SiH adlayer on the Mo(321) surface (slab area 1.11 × 10⁻¹⁴ cm² per cell) was studied in RPBE//rev-vdW-DF2, where its integral formation energy per adsorbate at 11.7 nm⁻², SiH4(g)/H2(g) references equals -1.01 eV and its integral formation energy per adsorbate at 12.6 nm⁻², SiH4(g)/H2(g) references equals -0.92 eV. the aqueous cleavage of the In-P bond of In(OH)2(H2O)-PH2 (a cluster model of InP) by OH⁻ (3 further explicit waters, etchant at 1 mol/L, hydrolysis) was studied in LC-ωPBE-D3(BJ)/SMD//B3LYP-D4 (remark: this method missed its lab check; includes the metal's uptake of water; the metal may hold too few waters), where its G(reactant complex) − G(separated reactants) at 25 °C equals -33.0 kJ/mol, its ΔG(TS1) vs. separated reactants (In-O forms, In-P breaks, 25 °C) equals 82.8 kJ/mol, its Gibbs energy of the intermediate relative to the separated reactants (with the bond broken and no new group other than water on the metal, 25 °C) equals 63.3 kJ/mol, its Gibbs energy ΔG of transition state 2 (transfer of hydrogen) relative to the infinitely separated reactants at 25 °C equals 63.7 kJ/mol and its G(product complex) − G(separated reactants) at 25 °C equals -6.0 kJ/mol. Within ωB97M-V//PBE0-D3(BJ), the gas-phase reaction Bi(OH) → Bi + OH (remark: not checked against measurements) is found to have a bond dissociation enthalpy at 298 K of 264.4 kJ/mol, a reaction Gibbs energy, Δ_rG, at T = 298 K and p = 1 bar of 235 kJ/mol, a reaction Gibbs energy, Δ_rG, at T = 500 K and p = 1 bar of 214 kJ/mol and a reaction Gibbs energy, Δ_rG, at T = 700 K and p = 1 bar of 194 kJ/mol. Within binary-encounter-Bethe (BEB) theory on Hartree-Fock orbitals with an ωB97M-V threshold, gaseous TaF4(NH2) (name: amidotetrafluorotantalum) (remark: not checked against measurements; Hartree-Fock's electronic state may differ from DFT's) is found to have a total electron ionization cross section at 12 eV of 0.0539 Å², a total electron ionization cross section at 15 eV of 0.310 Å², a total electron ionization cross section at 20 eV of 1.12 Å², a total electron ionization cross section at 30 eV of 3.97 Å², a total electron ionization cross section at 50 eV of 7.07 Å² and a total electron ionization cross section at 70 eV of 8.44 Å². Within ωB97M-V/SMD//B3LYP-D4, the aqueous cleavage of the Si-O bond of Si(OSi(OH)3)2F-OSi(OH)3 (a cluster model of SiO2) by HF with H3O⁺ (reactants plus 3 explicit H2O, preformed etchant complex conc. 1 M, associative mechanism) (remark: this method missed its lab check) is found to have a gas-phase electronic energy term in the Gibbs free energy barrier ΔG‡ at 25 °C of -51.1 kJ/mol, an implicit-solvent correction to the activation free energy at 25 °C of 35.6 kJ/mol, a zero-point correction to the Gibbs free energy barrier at 25 °C of 18.4 kJ/mol, a thermal enthalpy contribution to the Gibbs free energy of activation at 25 °C of -5.0 kJ/mol and a -TΔS term in the Gibbs free energy barrier at 25 °C of 69.9 kJ/mol. Within DFT (PBEsol), wurtzite-type ZnO ((0001) growth plane, -3% biaxial strain) (remark: not checked against measurements) is found to have a longitudinal bulk acoustic wave velocity along the c axis, open circuit of 6.98 km s⁻¹. A Cl atom (bonded to 3 Ru of the surface) of the adsorbed product of the step WCl5 → WCl4* + Cl* on bare Ru(0001) (coverage 0.99 per nm²) was studied in RPBE ΔSCF on r2SCAN+rVV10 geometries (remark: not checked against measurements; the product may have lower forms), where its Cl 2p3/2 binding energy shift relative to Cl bonded to H in gas-phase HCl (work function of the adsorbate-free surface added) equals -3.61 eV. Within RPBE//rev-vdW-DF2, WO2F adsorbed on Si-terminated tetragonal WSi2(112) (remark: the same calculation in rev-vdW-DF2 missed its lab check on binding energies) is found to have an adsorption Gibbs free energy ΔG_ads(T, p) at T = 200 °C and p = 10 Pa, harmonic approximation of -1.99 eV, an adsorption Gibbs free energy ΔG_ads(T, p) at T = 300 °C and p = 10 Pa, harmonic approximation of -1.69 eV and an adsorption Gibbs free energy ΔG_ads(T, p) at T = 400 °C and p = 10 Pa, harmonic approximation of -1.39 eV. Within r2SCAN with semicore states, a Zn atom (bonded to 4 O at 1.99 to 2.03 Å) in amorphous Ga-Zn oxide (Ga:Zn = 2:1) (defect-free, quenched sample 2) (remark: such values missed their lab check; a learned potential made the glass) is found to have a zinc-67 quadrupolar coupling C_Q of 9.0 MHz. the gas-phase dissociation AlCl(NH2)⁺ → AlCl⁺ + NH2 was studied in ωB97M-V//ωB97X-D3(BJ) (remark: not checked against measurements), where its dissociation energy at 0 K equals 4.42 eV. Within transition-state theory on rev-vdW-DF2//r2SCAN+rVV10, the reaction O-H* + WCl5 → O-WCl4* + HCl at a full inhibitor layer of acetic acid (bound by AcOH + OH* → C2H3O2* + H2O; 3.4 per nm²) on amorphous SiO2 with 4.1 OH per nm² (1.45 nm² cell, gas at 10 Pa) (remark: not checked against measurements; one patch of a glass that a learned potential made; the slab has a lower form; with estimated vibrations) is found to have a log k (base 10, k in s⁻¹) for the surface reaction from the adsorbed state at 400 °C of -6.3. Within HSEsol, an Y-on-La substitution in A-type lanthanum sesquioxide (most stable geometry for each charge state) (remark: the supercell may bias an open shell's anisotropy; not checked against measurements) is found to have a formation energy shift per percent of tensile biaxial (001) strain, q = +1, at E_F = E_V of 10 meV/%, a rate of change of the formation energy with uniaxial-stress tensile strain along [100], q = +1, Fermi energy at the valence band edge, lowest value over orientations of -7 meV/% and a formation energy change per unit tensile strain under [100] uniaxial stress, highest value over orientations, q = +1, E_F at the valence band maximum of 8 meV/%.